{"formula": "AlCdAsSe", "sg": "R3m", "case": "interstitial H (Hᵢ), at the chemical potential limit most favorable to the defect", "xc": "r²SCAN+rVV10 with HSE06 band edges", "formation energy with Fermi level in mid gap [eV]": 1.62}
{"formula": "Ta₇BiO₁₉", "sg": "P-6c2", "case": "Pb substitutional on Bi (PbBi), at the chemical potential limit most favorable to the defect", "xc": "r²SCAN with HSE06 band edges", "remark": "further charges may be stable", "formation energy with Fermi level in mid gap [eV]": 0.08}
{"formula": "CdBeSi₂P₄", "sg": "I-4", "case": "P vacancy (VP), at the chemical potential limit most favorable to the defect", "xc": "r²SCAN with HSE06 band edges", "formation energy with Fermi level in mid gap [eV]": 1.92}
{"formula": "CuBaSeF", "sg": "P4/nmm", "case": "Br substitutional on Se (BrSe), at the chemical potential limit most favorable to the defect", "xc": "r²SCAN with HSE06 band edges", "formation energy with Fermi level in mid gap [eV]": 1.77}
{"formula": "Zn₃Mg₂SeS₄", "sg": "I-4m2", "case": "F substitutional on S (FS), 4f site at (0, 0.5, 0.64), at the chemical potential limit giving the lowest defect formation energy", "xc": "r²SCAN with HSE06 band edges", "formation energy with Fermi level in mid gap [eV]": 1.04}
{"formula": "Hf2ZrPt4Sb4", "sg": "I-42m", "case": "As on Sb's site, site 4e at 0 0 0.27, in the growth that favours it most", "xc": "r²SCAN with HSE06 band edges", "formation energy with Fermi level in mid gap [eV]": 0.59}
{"formula": "ZB GaAs", "case": "In substitutional on Ga (InGa), at the chemical potential limit most favorable to the defect", "xc": "r²SCAN with HSE06 band edges", "formation energy with Fermi level in mid gap [eV]": 0.19}
{"formula": "InGaO3", "sg": "R-3", "case": "Sn on In's site, in the growth that favours it most", "xc": "r²SCAN with HSE06 band edges", "formation energy with Fermi level in mid gap [eV]": -1.39}